DFT results

Calculations on the reaction O-Zr(NMe2)3* + H → O-Zr(NMe2)2* + HNMe2 (ligand's removal by a hydrogen atom; following O-H* + Zr(NMe2)4 → O-Zr(NMe2)3* + HNMe2; the grafted Zr is bonded to one O and one OH of the surface) on α-cristobalite SiO2(101) terminated by 4.9 non-geminal single silanol groups per nm² (surface cell area 1.63 nm²) with RPBE//r2SCAN+rVV10 (remark: not checked against measurements; a lower path may exist; an electron probably moves on adsorption; the surface has already gained unpaired spins) yield an Ea from the adsorbed state of 0.49 eV. With RPBE//r2SCAN+rVV10, we obtain for the reaction Si2Cl6(g) + H* → SiCl3* + SiHCl3(g) (exchange with a surface group; the two bonds swap partners) at a surface Ge atom next to Si on H-passivated Si(001)-2×1 (2.36 nm² surface cell) (remark: not checked against measurements; a lower path may exist) an activation energy Ea measured from the adsorbed state of 2.43 eV, a relative energy of the TS (separated reactants = 0) of 3.01 eV, a backward activation energy from the adsorbed product complex of 2.91 eV and an overall barrier Eb (biggest climb from any state to a downstream state, up to and including desorption) of 3.01 eV. Calculations on the etch step CCl4(g) → CCl (on 2 Si and 1 Ti) + Cl (on 1 Si and 1 Ti) + 2 Cl (each on 1 Ti) (CCl4 breaking its C-Cl bond) on bare C54-TiSi2(001) (surface unit cell of 1.57 nm²) with r2SCAN+rVV10 (remark: not checked against measurements; no saddle was found; the surface is metastable, as it has a lower form) yield a forward activation energy, relative to the initial state (IS) of 0.00 eV. With RPBE//r2SCAN+rVV10, we obtain for the ligand transfer F* + Sn(acac)2 → acac* + SnF(acac), which hands acac to a top Zn atom (originally bonded to 4 F and 1 O) on fluorinated (10-10) facet of wurtzite-phase ZnO carrying 11.9 F per square nanometre (surface unit cell of 1.34 nm²) (remark: r2SCAN+rVV10 missed its lab check on barriers; a higher saddle may lie on the way; a lower path may exist; the barrier may be largely the molecule's release from another site; the saddle may be that of another motion; the surface is metastable, as it has a lower form; this method's largest rise lies between other states) an Ea from the adsorbed state of 0.51 eV, a transition-state energy vs. reactants at infinite separation of 0.62 eV and a backward barrier from the adsorbed product state of -0.33 eV. Calculations on the etch step (*Ge)2(*GeH)GeH + HF(g) + NH3(g) → (*Ge)2(*GeH)GeF + H2(g) + NH3(g) (HF replacing H, with NH3 as the proton's relay) on Ge(100)-(2×1), with one H on each dimer atom (1.28 nm² cell) with rev-vdW-DF2//r2SCAN+rVV10 (remark: r2SCAN+rVV10 missed its lab check on barriers) yield an Ea (from the adsorbed state) of 1.13 eV, a relative TS energy (separated reactants = 0) of 0.18 eV and a backward barrier from the surface-bound products of 1.03 eV. With RPBE//r2SCAN+rVV10, we obtain for the ligand transfer F* + Hhfac → hfac* + HF, which hands hfac to a top Hf atom (originally bonded to 5 F and 3 O) on fluorinated monoclinic HfO2(-111), with 18.3 F per nm² (1.31 nm² cell) (remark: r2SCAN+rVV10 missed its lab check on barriers; the barrier may be largely the molecule's release from another site; the starting site has a lower form; the surface is metastable, as it has a lower form) an Ea from the adsorbed state of 1.29 eV, a transition-state energy vs. reactants at infinite separation of 2.02 eV and an energy barrier of the back reaction from an intermediate of 1.21 eV. Calculations on the reaction SiCl2(g) + Cl* → SiCl3* (insertion in a surface bond) at a surface Si atom on Cl-covered Si(001)-2×1, strained by −1.5% in its plane (2.29 nm² cell) with HSE06-D3(BJ)//r2SCAN+rVV10 (remark: not checked against measurements) yield an Ea from the adsorbed state of 0.38 eV, a saddle-point energy relative to the separated reactants of 0.00 eV, a reverse barrier height Eb,rev of 1.64 eV and an effective energy barrier (largest climb from any state to any later state on the path) of 0.38 eV. With r2SCAN+rVV10, we obtain for the reaction Mo(C6H6)2 → C12H11Mo* + H* (by C-H scission) at a full inhibitor layer of bis(dimethylamino)dimethylsilane (bound by SiMe2(NMe2)2 → SiC4H12N* + C2H6N*; 1.3 per nm²) on bare W(110) surface (1.48 nm² surface unit cell) (remark: not checked against measurements; the inhibitors move aside, over an unknown barrier) an activation barrier relative to the adsorbed state of 1.13 eV. Calculations on the reaction Ru(C6H6)(chd·H)* + H2 → Ru(chd·H)(H2)* + C6H6 (with the co-reactant's H-H bond parted) on amorphous Si3N4 with 4.3 NH2 and 4.3 NH per nm², carrying the product of N-H* + Ru(C6H6)(chd) → N-Ru(C6H6)(chd·H)* (1.16 nm² surface unit cell) with HSE06-D3(BJ)//r2SCAN+rVV10 (remark: not checked against measurements; a lower path may exist; its edge-sharing tetrahedra may be unusually reactive; one patch of a glass that a learned potential made; the precursor's own reaction is doubtful; the slab has a lower form) yield an activation barrier relative to the adsorbed state of 0.49 eV and an ETS − E(separated reactants) of 0.34 eV. Calculations on the reaction BH3(g) → BH2* + H* (dissociative adsorption; BH2 goes to the As atom and H to the Si atom) at the two atoms of one dimer (bare Si and bare As) on clean Si(001)-(2×1) (surface cell area 2.36 nm²) with HSE06-D3(BJ)//r2SCAN+rVV10 (remark: r2SCAN+rVV10 missed its lab check on barriers; a barrierless path may exist; a higher saddle may lie on the way; its electronic state is in doubt; the adsorbed state is at another site; the saddle may be that of another motion) yield an Ea from the adsorbed state of 1.29 eV. With r2SCAN+rVV10, we obtain for the reaction CoCp(CO)2 → Co(C5H5)(CO)* + CO* (dissociative adsorption) on bare Ru(0001) (1.01 nm² cell) (remark: this method missed its lab check on barriers; no saddle was found) an activation energy relative to the initial point of the path of 0.00 eV. With optB88-vdW//r2SCAN+rVV10, we obtain for the reaction O-H* + EtI → O-C2H5* + HI (EtI = iodoethane) on amorphous Al2O3 with 7.2 OH per nm² (1.11 nm² cell) (remark: r2SCAN+rVV10 missed its lab check on barriers; one patch of a glass that a learned potential made; other bonds change too; the slab has a lower form) an activation barrier relative to the adsorbed state of 0.89 eV, an ETS − E(separated reactants) of 0.13 eV and a largest step barrier relative to a minimum on the path of 0.92 eV. Calculations on the reaction MoCl5 → MoCl4* + Cl* at a full inhibitor layer of butyltrihydroxysilane (bound by Si(nBu)(OH)3 → SiC4H11O3* + ½ H2; 5.6 per nm²) on bare TiN(100) (1.78 nm² cell) with optB88-vdW//r2SCAN+rVV10 (remark: not checked against measurements; a surface atom is drawn up, over an unknown barrier; from a constrained structure, not a true saddle; its electronic state is in doubt; the adsorbed precursor is ionized, so this holds only at about one per cell) yield an activation barrier relative to the adsorbed state of 5.47 eV.